First-principles data

DFT-r2SCAN run on amorphous indium gallium zinc oxide with an atomic ratio of In:Ga:Zn = 1:3:6, Zn atom (with a share of the trapped electrons; neighbours O at 1.95, 2.15 and 2.17 Å; nearest metal Zn at 2.40 Å; 1.77 Å from the defect) at an O vacancy holding one H (charge -1; as H on metal; the missing O was bonded to 4 Zn; nearest metals Zn at 1.6 Å, Zn at 1.8 Å, Zn at 1.8 Å, Zn at 2.3 Å and Zn at 3.1 Å) (remark: a learned potential made the glass; metals trap two of the electrons, and in HSE06 such forms are almost never as stable as charge +1) finished: s-electron gain inside the atomic sphere vs. the same atom with no defect = 0.09